PET-OMAD-S (machine-learned potential) predicts that CaZn2As2 [P-3m1] (-3% biaxial strain in the (0001) plane, other dimensions held) has a strain energy of 20.01 meV per atom and a direction-averaged in-plane stress σ_ip (positive for tension) of -5.676 GPa. PBEsol predicts that tetragonal SrRuO3 [I4/mcm] (-2% uniaxial strain along [001]) (remark: doubtful) has a strain energy of 3.996 meV per atom and a σ (uniaxial, tension positive) of -4.141 GPa. r2SCAN predicts that NaCaLaBr6 [P3] (-2.25% biaxial strain in the (11-20) plane) has a strain energy of 4.577 meV per atom and a direction-averaged in-plane stress σ_ip (positive for tension) of -1.142 GPa. PET-MAD-S 1.6 (machine-learned potential) predicts that MgZn2S2Se [I-4m2] (+0.75% shear strain between [110] and [001]) has a strain energy of 0.145 meV per atom and a τ of 0.279 GPa. MACE-MPA-0 (machine-learned potential) predicts that RbAg3Te2 [P-3m1] (+1.6% biaxial strain in the (0001) plane) (remark: doubtful: it relaxed to a cell whose proportions differ from the given one's by over 8%) has a strain energy of 1.166 meV per atom and a direction-averaged in-plane stress σ_ip (positive for tension) of 0.295 GPa. PBEsol predicts that CdB2PbO6 [R-3] (-1.2% biaxial strain in the (10-10) plane) has a strain energy of 1.915 meV per atom and a direction-averaged in-plane stress σ_ip (positive for tension) of -2.277 GPa. r²SCAN+D3(BJ) gives MgZn3Se2Te2 [P3m1] (-1.2% biaxial strain in the (0001) plane) a strain energy of 2.470 meV per atom and a direction-averaged in-plane stress σ_ip (positive for tension) of -1.283 GPa. N12 gives AgPbSeF [P4/nmm] (-1.5% biaxial strain in the (001) plane) a strain energy of 2.387 meV per atom and a direction-averaged in-plane stress σ_ip (positive for tension) of -1.202 GPa. r2SCAN gives Rb2TeO2F4 [I4/m] (-0.8% uniaxial strain along [001]) a strain energy of 0.055 meV per atom and a σ (uniaxial, tension positive) of -0.113 GPa. SOGGA predicts that stannite-type Cu2HgSnTe4 (+2.25% biaxial strain in the (001) plane) has a strain energy of 4.626 meV per atom and a direction-averaged in-plane stress σ_ip (positive for tension) of 1.151 GPa. mBEEF gives MgCdS2 [R3m] (+0.75% biaxial strain in the (0001) plane) a strain energy of 0.759 meV per atom and a direction-averaged in-plane stress σ_ip (positive for tension) of 0.839 GPa. LDA gives MgZn3Se3Te [Amm2] (+1.5% biaxial strain in the (001) plane) a strain energy of 2.299 meV per atom and a direction-averaged in-plane stress σ_ip (positive for tension) of 1.004 GPa. PBEsol predicts that ZrAuIn [F-43m] (-2.25% biaxial strain in the (111) plane) has a strain energy of 16.61 meV per atom and a direction-averaged in-plane stress σ_ip (positive for tension) of -5.441 GPa. r2SCAN predicts that Sc2InAlN4 [P2/m] (+2.4% uniaxial strain along [100]) has a strain energy of 6.052 meV per atom and a σ (uniaxial, tension positive) of 7.351 GPa. PET-MAD-S 1.6 (machine-learned potential) gives Y6MoO12 [R-3] (+3% uniaxial strain along [11-20], other dimensions held) a strain energy of 7.950 meV per atom and a σ (uniaxial, tension positive) of 6.065 GPa. PBEsol+D3(BJ) gives wurtzite BP (+1.5% biaxial strain in the (10-10) plane) a strain energy of 7.124 meV per atom and a direction-averaged in-plane stress σ_ip (positive for tension) of 6.449 GPa. r2SCAN predicts that CaAgRhH6 [F-43m] (-0.75% uniaxial strain along [001]) has a strain energy of 0.123 meV per atom and a σ (uniaxial, tension positive) of -0.555 GPa. r²SCAN+D3(BJ)-ATM gives InGa2Al3As6 [P3m1] (+4.5% biaxial strain in the (0001) plane, other dimensions held) a strain energy of 48.37 meV per atom and a direction-averaged in-plane stress σ_ip (positive for tension) of 6.628 GPa. r²SCAN-L gives ReB2-type RuB2 (+2% uniaxial strain along [0001]) (remark: doubtful) a strain energy of 7.639 meV per atom. PBEsol gives Ba4Hf3O10 [I4/mmm] (+0.75% shear strain between [100] and [001]) a strain energy of 0.165 meV per atom and a τ of 0.465 GPa. PBEsol gives BaAl2Se2Te2 [Cccm] (+2% uniaxial strain along [100], other dimensions held) a strain energy of 2.722 meV per atom and a σ (uniaxial, tension positive) of 1.376 GPa. PET-OMAD-S (machine-learned potential) gives KAuO2 [Cmcm] (-1.5% biaxial strain in the (001) plane) a strain energy of 1.727 meV per atom and a direction-averaged in-plane stress σ_ip (positive for tension) of -1.007 GPa. PBEsol+D3(BJ) predicts that Cu3N [Pm-3m] (+2.25% biaxial strain in the (001) plane) has a strain energy of 13.88 meV per atom and a direction-averaged in-plane stress σ_ip (positive for tension) of 7.289 GPa. PBEsol predicts that HfSi5C6 [R3] (-1.5% biaxial strain in the (0001) plane) has a strain energy of 7.725 meV per atom and a direction-averaged in-plane stress σ_ip (positive for tension) of -7.525 GPa. PBEsol predicts that chalcopyrite ZnGeSb2 [I-42d] (+1.5% biaxial strain in the (001) plane) has a strain energy of 3.022 meV per atom and a direction-averaged in-plane stress σ_ip (positive for tension) of 1.129 GPa. SOGGA predicts that BSi2As [I-42d] (+0.5% biaxial strain in the (100) plane) has a strain energy of 0.534 meV per atom and a direction-averaged in-plane stress σ_ip (positive for tension) of 1.078 GPa. rVV10 predicts that laitakarite (Bi4Se3) (-4.5% uniaxial strain along [1-100], other dimensions held) has a strain energy of 15.33 meV per atom and a σ (uniaxial, tension positive) of -3.613 GPa. PBEsol gives Cd3Se2Te [P3m1] (-1.5% biaxial strain in the (0001) plane) a strain energy of 3.346 meV per atom and a direction-averaged in-plane stress σ_ip (positive for tension) of -1.186 GPa. SevenNet-l3i5+D3(BJ) (machine-learned potential) gives As2SSe2 [R-3m] (-1.5% biaxial strain in the (0001) plane) a strain energy of 2.628 meV per atom and a direction-averaged in-plane stress σ_ip (positive for tension) of -1.384 GPa. PET-OMAD-S (machine-learned potential) predicts that Sn3As2SeS5 [P1] (-1% biaxial strain in the (010) plane) has a strain energy of 0.620 meV per atom and a direction-averaged in-plane stress σ_ip (positive for tension) of -0.413 GPa. PET-OMat-S (machine-learned potential) gives LiScNiSi [F-43m] (-1.2% biaxial strain in the (001) plane) a strain energy of 2.651 meV per atom and a direction-averaged in-plane stress σ_ip (positive for tension) of -2.719 GPa. PET-OMAD-S (machine-learned potential) gives RuN2 [Pnnm] (+4.5% uniaxial strain along [001], other dimensions held) a strain energy of 20.44 meV per atom and a σ (uniaxial, tension positive) of 15.45 GPa.